r2SCAN+rVV10 with HSE06 band edges run on Ag2HgSnTe3S [Cm], Sn vacancy finished: N_unpaired (q = +2) = 0.00, N_unpaired (q = +1) = 1, N_unpaired (q = 0) = 0.00, N_unpaired (q = -2) = 0.00
HSE06 run on wurtsalt ZnZrN₂, point defect C_N, site 1c at 2/3 1/3 0.19 finished: (0/1+) level relative to the valence band maximum = 0.27 eV, (0/1+) level's depth below the conduction band minimum = 2.94 eV, (1-/0) level relative to the valence band maximum = 0.59 eV, (1-/0) level's depth below the conduction band minimum = 2.62 eV
r2SCAN+rVV10 with HSE06 band edges run on LiTlHPO3 [C2], C on O's site, site 4c at 0.14 0.19 0.27, in equilibrium with the phases into which the crystal would decompose finished: E_f(q = -2, E_F = E_VBM) = 11.91 eV, E_f(q = -3, E_F = E_VBM) = 17.10 eV, E_f(q = -4, E_F = E_VBM) = 22.38 eV
r2SCAN with HSE06 band edges run on CdGa₄As₄S [R3m], point defect N_S, in the growth that favours it most finished: defect formation energy at mid-gap = 1.42 eV